Computed values

When an O atom (bonded to 1 In, 1 Ga and 1 Zn; 3.59 Å from the defect) at interstitial H (charge -1; as a hydroxyl; nearest metals Ga at 2.3 Å, Ga at 2.3 Å, Zn at 2.4 Å, Zn at 2.5 Å and In at 3.2 Å) in a-InGaZnO4 (cooling rate 270 K/ps) is calculated with r2SCAN meta-GGA (remark: not checked against measurements; a learned potential made the glass; metals trap two of the electrons, and in HSE06 such forms are almost never as stable as charge +1; includes a lasting rearrangement of the glass; without the cell's charged background, about 0.2 eV higher per unit of positive charge; with the core hole its sign may differ), the O 1s XPS binding energy shift (initial-state approximation) referenced to the mean of all O sites in the defect-free film is -0.23 eV and the initial-state ΔBE(O 1s) vs. the same atom without the defect is -0.17 eV.